First-principles data

Sn4SSe2Te [Pm] by rev-vdW-DF2 → electron effective mass m* 0.22 mₑ